B6Sr (space group Pm-3m, no. 221), neutral vacant Sr site (VSr), 56-atom simulation cell by r²SCAN → average outward movement of the atoms coordinating the defect site -0.012 angstrom, maximum displacement of a host atom from its unrelaxed position 0.013 angstrom